Computed values

| Crystal | Symmetry | Theory | Volume [Å3/atom] |
|---|---|---|---|
| Ag₂AsRbS₄ | I4̄2m | r²SCAN+rVV10 | 24 |
| HfIr<sub>2</sub> | Cmmm, #65 | r²SCAN | 16 |
| SeSi<sub>2</sub> | Cmcm, #63 | r²SCAN | 22 |
| Li<sub>2</sub>O<sub>2</sub>Pt | Immm, #71 | r²SCAN | 10 |
| NaSn4Se8 | R-3m | r²SCAN+rVV10 | 28 |
| CaN<sub>3</sub>Ti<sub>2</sub> | P-3m1, #164 | GGA-PBEsol | 11 |
| Gd<sub>3</sub>O<sub>12</sub>Y<sub>5</sub> | P1, #1 | r²SCAN | 15 |
| Ag<sub>2</sub>CdSSe<sub>3</sub>Sn | Cm, #8 | r²SCAN+rVV10 | 27 |